chromium nitride (Cr<sub>3</sub>N<sub>2</sub>) (space group R-3c), (0001) face, N-terminated, with 3 Cr beneath by r2SCAN => outer atoms move out from slab middle (N) -0.22 Å
CdAlBiTe (space group R3m), (11-20) surface, ending in CdAlBiTe over CdAlBiTe by r2SCAN+rVV10 => outer atoms move out from slab middle (Cd) -0.53 Å, outer atoms move out from slab middle (Al) -0.63 Å, outer atoms move out from slab middle (Bi) 0.29 Å, outer atoms move out from slab middle (Te) 0.26 Å
LiCaSb (space group Pnma), (100) surface, ending in Ca over Li by r2SCAN => outer atoms move out from slab middle (Ca) -0.35 Å
Al2GeO5 (space group Cmcm), (100) surface, ending in Al2GeO5 over Al2GeO5 by r2SCAN => outer atoms move out from slab middle (Al) -0.09 Å, outer atoms move out from slab middle (Ge) -0.07 Å
lanthanum ruthenium boride (LaRu<sub>3</sub>B<sub>2</sub>) (space group P6/mmm), (11-21) face, terminated by a half layer of Ru, with LaRu<sub>2</sub>B<sub>2</sub> beneath by r2SCAN => outer atoms move out from slab middle (Ru) -0.23 Å
barium strontium oxide (BaSr<sub>2</sub>O<sub>3</sub>) (space group Immm), (103) face, BaSr<sub>2</sub>O<sub>3</sub>-terminated, with BaSr<sub>2</sub>O<sub>3</sub> beneath by r2SCAN => outer atoms move out from slab middle (O) -0.11 Å, outer atoms move out from slab middle (Sr) -0.10 Å, outer atoms move out from slab middle (Ba) 0.13 Å
cerium manganese silicide (CeMnSi<sub>2</sub>) (space group Cmcm), (150) face, Mn-terminated, with 2 Si beneath by r2SCAN => outer atoms move out from slab middle (Mn) -0.20 Å
TiSi2-type TiGe<sub>2</sub>(131) surface, TiGe<sub>2</sub>-terminated, with TiGe<sub>2</sub> beneath by r2SCAN => outer atoms move out from slab middle (Ge) 0.03 Å, outer atoms move out from slab middle (Ti) -0.22 Å
intermetallic PrSn<sub>2</sub>(001) surface (space group Cmmm), terminated by a half layer of Pr<sub>2</sub>Sn, with 3 Sn beneath by r2SCAN => outer atoms move out from slab middle (Pr) -0.23 Å, outer atoms move out from slab middle (Sn) -0.01 Å
α-GeTe(11-20) surface, GeTe-terminated, with GeTe beneath by r2SCAN+rVV10 => outer atoms move out from slab middle (Te) 0.02 Å, outer atoms move out from slab middle (Ge) -0.22 Å
TaRhSn (space group F-43m), (110) surface, ending in TaRhSn over TaRhSn by r2SCAN => outer atoms move out from slab middle (Ta) -0.17 Å, outer atoms move out from slab middle (Rh) -0.12 Å, outer atoms move out from slab middle (Sn) 0.26 Å
Ca<sub>2</sub>ZnSi<sub>2</sub>O<sub>7</sub>(100) surface (space group P-42<sub>1</sub>m), O-terminated, with Ca beneath by r2SCAN => outer atoms move out from slab middle (O) -0.26 Å
Ba2GeTe2S2 (space group P21/m), (001) surface, ending in Ba over Te and 2 S by r2SCAN+rVV10 => outer atoms move out from slab middle (Ba) -0.36 Å
gallium aluminum phosphide (GaAl<sub>2</sub>P<sub>3</sub>) (space group Cc), (010) face, GaAlP<sub>2</sub>-terminated, with Al<sub>2</sub>P<sub>2</sub> beneath by r2SCAN => outer atoms move out from slab middle (P) 0.16 Å, outer atoms move out from slab middle (Al) -0.44 Å, outer atoms move out from slab middle (Ga) -0.44 Å
RbSO2F(001) slab (space group No. 11), terminated by 2 O, with Rb beneath by r2SCAN => outer atoms move out from slab middle (O) 0.01 Å
La2Ni2In (space group Pbam), (010) surface, ending in La over Ni by r2SCAN => outer atoms move out from slab middle (La) -0.11 Å
Na<sub>3</sub>MgHP<sub>2</sub>O<sub>8</sub>(101) surface (space group P-1), terminated by a half layer of NaH, with NaO beneath by r2SCAN => outer atoms move out from slab middle (H) -0.81 Å, outer atoms move out from slab middle (Na) -0.60 Å
Cs (space group Im-3m), (100) surface, ending in Cs over Cs by r2SCAN => outer atoms move out from slab middle (Cs) -0.13 Å
Ba<sub>3</sub>Si<sub>4</sub>P<sub>6</sub>(011) surface (space group P2<sub>1</sub>/m), terminated by 2 Ba, with Si beneath by r2SCAN => outer atoms move out from slab middle (Ba) -0.65 Å
CsCl-type ScPt(111) surface, terminated by a half layer of Sc, with Pt beneath by r2SCAN => outer atoms move out from slab middle (Sc) -0.18 Å
stannite Cu<sub>2</sub>ZnSnS<sub>4</sub>(001) surface, terminated by a half layer of Cu, with 2 S beneath by r2SCAN => outer atoms move out from slab middle (Cu) -1.04 Å
strontium palladium antimonide (Sr<sub>3</sub>Pd<sub>2</sub>Sb<sub>4</sub>) (space group C2/m), (001) face, Sb-terminated, with Sr beneath by r2SCAN+rVV10 => outer atoms move out from slab middle (Sb) 0.03 Å
half-Heusler TiNiSn(100) surface, terminated by a half layer of Ni, with TiSn beneath by r2SCAN => outer atoms move out from slab middle (Ni) -0.24 Å
tantalum nickel phosphide (TaNiP) (space group Pnma), (001) face, Ta-terminated, with P beneath by r2SCAN => outer atoms move out from slab middle (Ta) -0.15 Å
Nb4NiSi (space group P4/mcc), (100) surface, ending in half a plane of Ni over Nb by r2SCAN => outer atoms move out from slab middle (Ni) -0.09 Å
zinc beryllium sulfide (Zn<sub>3</sub>BeS<sub>4</sub>) (space group I-42m), (102) face, S-terminated, with Zn<sub>3</sub>BeS<sub>2</sub> beneath by r2SCAN => outer atoms move out from slab middle (S) 0.10 Å
Sb<sub>4</sub>(P<sub>2</sub>Se<sub>6</sub>)<sub>3</sub>(001) surface (space group P2<sub>1</sub>/c), Se-terminated, with Se beneath by r2SCAN+rVV10 => outer atoms move out from slab middle (Se) -0.07 Å
intermetallic Y<sub>5</sub>Sn<sub>3</sub>(0001) surface (space group P6<sub>3</sub>/mcm), terminated by a half layer of Y, with Y<sub>3</sub>Sn<sub>3</sub> beneath by r2SCAN => outer atoms move out from slab middle (Y) -0.11 Å
ordered Ba<sub>0.75</sub>Sr<sub>0.25</sub>O(201) surface (space group Cmmm), Ba<sub>3</sub>SrO<sub>4</sub>-terminated, with Ba<sub>3</sub>SrO<sub>4</sub> beneath by r2SCAN => outer atoms move out from slab middle (Ba) 0.03 Å, outer atoms move out from slab middle (Sr) -0.19 Å
iridium oxide (IrO<sub>3</sub>) (space group R-3c), (10-11) face, terminated by a half layer of O, with O and Ir beneath by r2SCAN => outer atoms move out from slab middle (O) 0.65 Å
Al2BiSb (space group I-42d), (001) surface, ending in half a plane of Al over BiSb by r2SCAN+rVV10 => outer atoms move out from slab middle (Al) -1.73 Å
Sr<sub>2</sub>ZnAsP(100) surface (space group Cmc2<sub>1</sub>), Sr<sub>2</sub>ZnAsP-terminated, with Sr<sub>2</sub>ZnAsP beneath by r2SCAN+rVV10 => outer atoms move out from slab middle (Sr) -0.10 Å, outer atoms move out from slab middle (P) -0.01 Å, outer atoms move out from slab middle (Zn) -0.10 Å, outer atoms move out from slab middle (As) 0.08 Å